Simulation summary

- tetragonal WSi2 in I4/mmm, #139, (110)-oriented surface, 9.1-Å-thick slab: PBEsol mean NN distance 2.523 Å, slab thickness between the outermost nuclei 6.901 Å, shortest nearest-neighbor distance 2.494 Å
- ZnTe in F-43m, #216, (110)-oriented surface, 13.1-Å-thick slab: r2SCAN mean NN distance 2.609 Å, slab thickness between the outermost nuclei 11.20 Å, shortest nearest-neighbor distance 2.585 Å